compound, case, theory, remark, result
rock-salt TaN(111)–fcc Al(111) boundary where TaN ends in a plane of N atoms, "stack given from the bottom upwards, 13:16 matched surface cells, coherency strain up to 0.4%, azimuthal misorientation 14° between successive crystals' close-packed rows", RPBE, the same calculation in r2SCAN missed its lab check; an idealized interface; a layer is distorted or partly rebuilt; counted to the lower form of the bare face, work of adhesion of Al on TaN 1.00 J m⁻²
"CoSi(001) (B20) / TiN(111) (B1, Ti-terminated, 7 atomic planes) / CoSi(001) (B20) stack", "bottom-to-top order, 5:12:5 commensurate interface supercell (surface cells per layer), max. strain 2.4%, layer-to-layer twist of close-packed rows 7°, then 7°", r2SCAN, this method missed its lab check; an idealized interface, Wad of the TiN on the lower CoSi 3.92 J m⁻²